Simulation summary

1. reaction Hf(MeCp)2(NH)* + H* → Hf(MeCp)(NH)* + MeCpH* on Hf/N-terminated HfN(100), MeCpH: 1-methylcyclopentadiene: r2SCAN+rVV10//rev-vdW-DF2 (remark: the same calculation in rev-vdW-DF2 missed its lab check; an adsorbate's ring lies on the surface, and has nearly left its metal; the barrier may be far too high, as the path may not begin at the reactant's lowest pose; only an estimate, as no saddle converged) ETS − EIS, with the reactants adsorbed separately as the initial state 1.68 eV
2. ordered Hf0.5Zr0.5O2 (space group Pc), complex formed by Hf-site Ga and Zr-site La, polar orthorhombic phase, Hf and Zr in alternate (001) planes, charge -1, spin 1/2, about C1 symmetry, nucleus: Ga with 5 O at 1.89 to 2.10 Å, part of the defect, 2.69 Å from the atom with the most spin: PBEsol on HSE06 geometries (remark: this charge is never the stable one) e²qQ/h for ⁶⁹Ga 14.8 MHz, Voronoi spin population of the atom -0.003 electrons
3. amorphous indium-gallium oxide (1:5 In:Ga), O atom (bonded to 1 In and 2 Ga; 2.74 Å from the defect) at interstitial H (charge +1; as a hydroxyl; nearest metals Ga at 2.4 Å, In at 2.6 Å, Ga at 2.7 Å, Ga at 2.9 Å and Ga at 3.0 Å): HSE06 on r2SCAN geometries (remark: such values missed their lab check; a learned potential made the glass) C_Q(¹⁷O) 5.43 MHz
4. substitutional Nb on the Si site 3.1 Å below the Ni-terminated δ-Ni2Si(100) surface, indices refer to a cell with b < a < c: rev-vdW-DF2 height of the niobium atom over the uppermost atoms of the pristine surface -2.89 Å, shift of Nb from its lattice site 0.18 Å, distance between Nb and the closest Ni atom 2.38 Å, Bader net atomic charge Q(Nb) 1.12 e, maximum host-atom displacement 0.26 Å
5. S diffusion along the Ir(111)/N-terminated TiN(111) coincidence interface, 16:13 coincidence cell, rotation angle 13.9°, TiN strained by 0.8% and 0.8%: RPBE (remark: the same calculation in r2SCAN missed its lab check; an idealized interface) energy of S in the substitutional position above its ground-state configuration there 0.06 eV, energy of the S–vacancy complex on Ir sites above the most stable S configuration there 0.23 eV, relative energy of the S interstitial or interstitialcy, referenced to the most stable S state there 0.00 eV
6. a-ZrO2-coated a-Al2O3, O atom (bonded to 3 Zr at 1.98 to 2.24 Å; 0.8 Å from the defect's centre; 1.5 Å into the amorphous ZrO2 from the interface) at an O vacancy (charge +2; 1.9 Å into the amorphous ZrO2 from the interface) in a stack: HSE06 ΔSCF (remark: atoms' shifts narrowly missed their lab check; one small model of the interface; includes a wider rearrangement of the stack; atoms move off their sites; the defect has rebonded away from its first site) O 1s core-level shift (CLS) referenced to the same atom in the defect-free cell 0.80 eV
7. glassy InGaZnO4, O atom (bonded to 2 In and 1 Ga; 3.55 Å from the defect) at interstitial H (charge +1; as a hydroxyl; nearest metals Ga at 2.3 Å, In at 2.5 Å, Zn at 2.5 Å, In at 2.8 Å and In at 3.4 Å): HSE06 on r2SCAN geometries (remark: such values missed their lab check; a learned potential made the glass; includes a lasting rearrangement of the glass) C_Q(¹⁷O) 5.25 MHz
8. fluorinated m-HfO2(-111) at a coverage of 18.3 F atoms nm⁻², F atom (bonded to B, and to Hf of the surface) of intact adsorbed BF3, adsorbed at an areal density of 0.76/nm²: r2SCAN ΔSCF on r2SCAN+rVV10 geometries (remark: not checked against measurements; the surface is metastable, as it has a lower form; a bond of the surface opens) F 1s core-level shift (CLS) from the line of F bound to B in gas-phase BF3 -1.42 eV, F 1s CLS in the initial-state approximation, relative to F bonded to B in isolated BF3 molecules 0.76 eV, final-state contribution to the F 1s core-level shift relative to F bonded to B in gas-phase BF3 -2.18 eV
9. zirconium disilicide (space group Cmcm), unsupported (110) film with a thickness of 0.84 nm, made, 14-layer slab, Si-terminated on both sides, outermost Si–Si interlayer spacing 0.37 Å before relaxation, transport along [1-10] at 300 K: PBEsol on rescaled r2SCAN geometries (remark: not checked against measurements) ballistic conductance per width G/W at -0.2 eV relative to the Fermi level 3.34 G₀/nm, ballistic conductance per width G/W at -0.1 eV relative to the Fermi level 3.38 G₀/nm, ballistic conductance per width G/W at +0.1 eV relative to the Fermi level 2.72 G₀/nm, ballistic conductance per width G/W at +0.2 eV relative to the Fermi level 2.14 G₀/nm
10. reaction Ir(EtCp)(chd)* → Ir(chd)* + (EtCp)* on Ir(211) precovered with 1.6 (EtCp) per nm², 1.82 nm² cell, chd: 1,3-cyclohexadiene: harmonic transition-state theory on optB88-vdW//rev-vdW-DF2 (remark: the same calculation in rev-vdW-DF2 missed its lab check on clean surfaces' barriers; the barrier may be far too high, as the path may not begin at the reactant's lowest pose; may be too fast, as any rise to the separated fragments isn't counted) log10 of the reactive uptake coefficient at 300 °C, excluding site blocking by the layer 0.0
11. gaseous ZrCpBr2, name: dibromo(cyclopentadienyl)zirconium: G0W0@ωB97X-D3(BJ)//ωB97X-D3(BJ) (remark: not checked against measurements) binding energy of occupied level 7 counted down from the HOMO, degenerate levels counted once 11.5 eV, binding energy of occupied level 8 counted down from the HOMO, degenerate levels counted once 13.9 eV, binding energy of occupied level 9 counted down from the HOMO, degenerate levels counted once 14.1 eV, binding energy of occupied level 10 counted down from the HOMO, degenerate levels counted once 14.5 eV, binding energy of occupied level 11 counted down from the HOMO, degenerate levels counted once 18.3 eV, binding energy of occupied level 12 counted down from the HOMO, degenerate levels counted once 18.8 eV
12. alpha-Al2O3 (space group R-3c), Mg on Al's site next to Mg on Al's site, in its lowest form at each charge: HSEsol (remark: not checked against measurements) charge-state transition level (-/0) referenced to the VBM 0.81 eV, shift per unit pressure of the (0/-1) defect level measured from the valence band edge, ET − EV -2 meV/GPa, pressure coefficient of the (0/-1) transition level relative to the conduction band, as depth below the CBM 52 meV/GPa
13. SiO2(101) (α-cristobalite, 4.9 single silanols/nm²), reaction O-H* + SnMe(NMe2)3 → O-SnMe(NMe2)2* + HNMe2 (first ligand exchange), simulation box cross-sectional area: 1.63 nm2: rev-vdW-DF2//r2SCAN+rVV10 (remark: r2SCAN+rVV10 missed its lab check on barriers; a barrierless path may exist) barrier height ΔE‡ referenced to the adsorbed reactant state 0.08 eV, barrier height measured from the separated reactants -1.25 eV, reverse barrier height measured from the adsorbed product state 0.61 eV, overall barrier Eb (biggest climb from any state to a downstream state, up to and including desorption) 0.52 eV
14. tetragonal (P4mm) KNbO3(001) sandwiched between SrO-terminated SrMoO3(001) electrodes under short-circuit conditions, 17 cation planes thick, ending in NbO2, cubic perovskite SrMoO3 strained to fit the film, started as one domain, polarity named as it started, planes counted from the interface that the polarization points away from: r2SCAN+rVV10 (remark: not checked against measurements; the film split into two opposed domains, so its polarization and field are only means) layer-averaged cation Bader charge (cation layer 7) 2.84 e, layer-averaged cation Bader charge (cation layer 8) 0.83 e, layer-averaged cation Bader charge (cation layer 9) 2.82 e, layer-averaged cation Bader charge (cation layer 10) 0.83 e, layer-averaged cation Bader charge (cation layer 11) 2.81 e, layer-averaged cation Bader charge (cation layer 12) 0.83 e
15. bare cubic TaN(100), distorted, surface Ta atom (bonded to 5 N, and to O of the adsorbate; 0.6 Å below the adsorbate-free surface's top heavy atom; one of 2 alike) beside intact adsorbed CF3COOH, coverage 0.65 per nm²: r2SCAN+rVV10 (remark: the thin slab distorts; the surface is metastable, as it has a lower form) min. Ta-N bond distance 2.19 Å, max. Ta-N bond distance 2.23 Å, Ta(surface)-O(adsorbate) bond distance 2.41 Å
16. Hf (space group P63/mmc), in shear on (0001) along [1-100], other stresses relaxed: RPBE (remark: the same calculation in r2SCAN missed its lab check) τ_ideal (true shear stress, first peak) 5.55 GPa
17. amorphous gallium-zinc oxide (1:1 Ga:Zn), H atom (of a hydroxyl; nearest O at 0.983 and 1.90 Å; its O has Ga at 1.98 Å (which has 5 O), Zn at 2.08 Å (5 O), Zn at 2.25 Å (5 O)) at interstitial H (charge +1; as a hydroxyl; nearest metals Zn at 2.5 Å, Ga at 2.5 Å, Zn at 2.5 Å, Zn at 2.6 Å and Ga at 2.8 Å): HSE06 on r2SCAN geometries (remark: such values missed their lab check, which had only other elements; a learned potential made the glass; includes a lasting rearrangement of the glass) quadrupolar coupling C_Q(²H) 0.242 MHz, EFG tensor asymmetry 0.03
18. Hf0.5Zr0.5O2 in the antipolar orthorhombic phase, space group Pbca (No. 61), lattice-matched to the polar phase's (011) plane under +1% biaxial strain, own minimum-energy orientation, cation disorder from a single Hf16Zr16O64 SQS: r2SCAN+rVV10 cell volume divided by the number of cation sites 33.73 Å^3, σ∥ (mean in-plane stress, tensile positive) 5.1 GPa
19. rhombohedral perovskite LAO, Al-site Li: r2SCAN unpaired-electron count n_unp at a net charge of 0 0.0, unpaired-electron count n_unp at a net charge of -1 1, unpaired-electron count n_unp at a net charge of -2 0.0
20. Mo(110)/bcc-Ta(110) (coincidence interface, interfacial solute: Ru), one solute atom per 0.63 nm², with Ta strained 1.1% and 1.1% to fit a 9:8 surface-cell match at 19.5° rotation: r2SCAN (remark: not checked against measurements; an idealized interface, with no sites tried inside the Ta; an atom of the conductor has entered the other material) free-surface segregation energy E_seg (substitutional site in bulk Mo → Ta fracture surface, negative if bound) -2.01 eV
21. hydroxylated ZnO(10-10) surface of wurtzite with 3.0 terminal OH, 3.0 bridging OH and 3.0 H2O molecules per nm², surface O atom (bonded to Mo of the adsorbate; accepting an H bond from O; 2.0 Å above the adsorbate-free surface's top heavy atom) beside reacted MoF6 (turned into F6MoO (with O from the slab, on Zn)), adsorbed at an areal density of 0.75/nm²: r2SCAN on r2SCAN+rVV10 geometries (remark: other products may be lower) ground-state QTAIM charge of O -0.78 e
22. a Si dangling bond (backed by two Si and one O) near the interface of Al-doped HfO2/SiO2 on Si(001), 0.4 Å into the Si from interface 4, the lower (001) face of Si against SiO2, total charge 0, reaction: Si• + H2 → Si-H + H: LC-ωPBE (remark: one path at one site in one model; the released atom ends up bonded, not free; an end point may not be fully relaxed; the path dips below its start; the reactants have a lower arrangement; the same calculation in HSE06 missed its lab check) ΔE‡ (forward) 0.72 eV, energy difference between final and initial states, E_f − Ei -0.25 eV
23. β-Si3N4(0001) surface with 6.0 Si-H and 6.0 NH groups per nm², etch step (*N)2(*NH)SiH + HF(g) + NH3(g) → (*N)2(*NH)SiF + H2(g) + NH3(g) (HF replacing H, with NH3 as the proton's relay), simulation box with 1.50 nm² in-plane area: HSE06-D3(BJ)//r2SCAN+rVV10 calculated electronic gap of the starting thin slab model, counting surface states 4.93 eV, highest occupied orbital energy of the initial slab on the absolute vacuum scale -5.74 eV, lowest unoccupied level of the slab relative to the vacuum level before reaction -0.82 eV, calculated gap between the highest occupied and lowest unoccupied levels of the thin slab, surface states included, after the step and loss of any gaseous product 4.95 eV, vacuum-aligned highest occupied level of the product slab, free of gaseous products -5.87 eV, bottom of the slab's unoccupied states relative to vacuum at the end of the step, with any evolved gas removed -0.91 eV
24. (101) facet of anatase TiO2, fluorinated with 10.3 F per nm², reaction Ti(NMe2)2* + F* + HNMe2(g) → Ti(NMe2)3* + HF(g) at a top Ti atom (originally bonded to 4 O and 2 F), periodic surface cell, 1.16 nm² in area: HSE06-D3(BJ)//r2SCAN+rVV10 (remark: not checked against measurements; a state may be metastable) reaction energy ΔE for taking up the ligand 1.92 eV
25. nickel disilicide (space group Fm-3m), Fe interstitial: RPBE on r2SCAN geometries (remark: not checked against measurements; it pushes an atom of Ni off its site) Fe defect formation energy (reference: elemental bulk Fe) 0.23 eV
26. 4H-SiC (space group P63mc), P on C's site next to Sc on Si's site, 4H polytype, charge +1, spin 1/2, on the quasi-cubic site of C and the quasi-cubic site of Si, about Cs symmetry, nucleus: P with 3 Si at 2.14 to 2.16 Å and 1 Sc at 2.43 Å, part of the defect, 3.32 Å from the atom with the most spin: HSE06 (remark: the isotropic part lacks core polarization) isotropic hfcc a(³¹P) -0.61 MHz, ³¹P anisotropic hyperfine coupling constant b (A∥ = a + 2b) 2.95 MHz
27. bixbyite In2O3 (space group Ia-3), N on O's site next to Ti on In's site, charge +3, spin 1/2, on the In site with 6 O at a mean 2.19 Å, about C1 symmetry, nucleus: In with 5 O at 2.10 to 2.16 Å, 3.53 Å from the atom with the most spin: HSE06 (remark: the isotropic part lacks core polarization) A_iso(¹¹⁵In) 4.73 MHz, b(¹¹⁵In) (A∥ = a + 2b) 2.28 MHz
28. hydroxylated (111)-oriented slab of bixbyite Y2O3 with 3.1 bridged OH groups per nm², surface Y atom (bonded to 6 O, and to Cl of the adsorbate; 1.4 Å below the adsorbate-free surface's top heavy atom) beside the adsorbed product of the step O-H* + TiCl4 → O-TiCl3* + HCl, adsorbed at an areal density of 0.52/nm²: r2SCAN ΔSCF on r2SCAN+rVV10 geometries (remark: its lab check passed, but had no case like this; the product may have lower forms; less sure for a transition metal in a compound) Y 3d5/2 binding energy shift relative to the substrate peak 0.65 eV, initial-state Y 3d5/2 chemical shift referenced to the substrate signal 0.68 eV, ΔBE_final(Y 3d5/2) vs. substrate peak -0.03 eV
29. Ge(110) with 1 ML on-top H (one per top Ge) and 17.7 O/nm² adsorbed, removal of one surface atom as Ge(g), periodic surface cell, 1.36 nm² in area: r2SCAN+rVV10 (remark: not checked against measurements; a rebuilt layer, which a real surface needn't reach; an upper bound) lowest-energy removal cost among the sites examined, any ligands taken off the surface 8.19 eV
30. RhSi (space group Pnma), Pd on Rh's site, rich limits set by the pure elements or spontaneous vacancies, ignoring other compounds: PBEsol on r2SCAN geometries (remark: not checked against measurements) defect formation energy of dissolved Pd, Rh-rich chemical potentials, bulk Pd reference 0.45 eV, defect formation energy of dissolved Pd, Si-rich chemical potentials, bulk Pd reference -1.32 eV
31. the reaction N2H4* → NH2NH* + H* on Mo(321) precovered with 6.3 Br per nm², 1.11 nm² cell: r2SCAN+rVV10//rev-vdW-DF2 (remark: not checked against measurements) energy of reaction with all species adsorbed separately -0.93 eV
32. reaction Ni(dmap)* → Ni(CH3N(CH3)CH2C(CH3)O)* + H* on Al-terminated NiAl(100), dmap: 1-dimethylamino-2-propoxide: r2SCAN+rVV10//rev-vdW-DF2 (remark: the same calculation in rev-vdW-DF2 missed its lab check; the barrier may be too low, as DFT didn't follow the whole path) activation energy (Ea) relative to the adsorbed reactant state 1.43 eV